DFT results

Q: What does GGA-PBEsol give for a (110)-oriented surface of chalcopyrite copper aluminum ditelluride (slab thickness = 8.6 Å) (remark: doubtful: it includes the strain energy of another functional's geometry)?
A: The surface formation energy is 0.41 J m-2.

Task: estimate the MACE-MPA-0 (machine-learned potential) result for a (100)-oriented surface of lanthanum tantalate (I-4m2) (slab thickness = 4.0 Å).
Answer: surface formation energy 0.51 J m-2

Task: estimate the LDA result for a (11-20)-oriented surface of HfNbN₂ (P-3m1) (slab thickness = 4.5 Å).
Answer: surface formation energy 2.96 J m-2

Q: What does GGA-PBE give for the (010) surface of Hf4ZnSn (C2/m) (3.6 Å film) (remark: doubtful: it includes the strain energy of another functional's geometry)?
A: The surface formation energy is 1.69 J m-2.

Task: estimate the r²SCAN result for the (11-20) surface of TaNbC2 (P-6m2) (6.0 Å film) (remark: doubtful: it includes the strain energy of another functional's geometry).
Answer: surface formation energy 2.69 J m-2

Task: estimate the GGA-PBEsol result for a (11-20)-oriented surface of FeCo₂Ni₄ (R-3m) (slab thickness = 4.9 Å).
Answer: surface formation energy 2.75 J m-2

Task: estimate the r²SCAN result for a (11-20)-oriented surface of L11 CuNi (slab thickness = 6.2 Å) (remark: doubtful: it includes the strain energy of another functional's geometry).
Answer: surface formation energy 2.25 J m-2

Q: What does GGA-PBE give for a (110)-oriented surface of HZO (I4₁/a) (slab thickness = 7.1 Å) (remark: doubtful: it includes the strain energy of another functional's geometry)?
A: The surface formation energy is 1.02 J m-2.

Task: estimate the LDA result for a (11-20)-oriented surface of layered LiTiO₂ (R-3m) (slab thickness = 4.3 Å) (remark: doubtful: it includes the strain energy of another functional's geometry).
Answer: surface formation energy 2.08 J m-2

Q: What does LDA give for a (11-20)-oriented surface of Ga₃Al₂Sb₅ (R3m) (slab thickness = 6.6 Å) (remark: doubtful: it includes the strain energy of another functional's geometry)?
A: The surface formation energy is 0.69 J m-2.

Q: What does GGA-PBE give for the (10-10) surface of w-BN (P63mc) (11.1 Å film)?
A: The surface formation energy is 1.93 J m-2.

Q: What does GGA-PBEsol give for a (010)-oriented surface of HfMoAs₄ (Cm) (slab thickness = 5.0 Å)?
A: The surface formation energy is 1.67 J m-2.

Q: What does GGA-PBE give for a (110)-oriented surface of Ni₂AuBi (Fm-3m) (slab thickness = 8.9 Å) (remark: doubtful: it includes the strain energy of another functional's geometry)?
A: The surface formation energy is 0.49 J m-2.

Task: estimate the GGA-PBEsol result for a (11-20)-oriented surface of HfZrSe₄ (R-3m) (slab thickness = 5.0 Å).
Answer: surface formation energy 0.02 J m-2

Q: What does PET-OMat-S (machine-learned potential) give for a (100)-oriented surface of Hf₆CN₅ (C2/m) (slab thickness = 6.8 Å)?
A: The surface formation energy is 1.05 J m-2.

Q: What does optB88-vdW give for a (010)-oriented surface of orthorhombic barium iodide (Pnma) (slab thickness = 10.9 Å) (remark: doubtful: it includes the strain energy of another functional's geometry)?
A: The surface formation energy is 0.31 J m-2.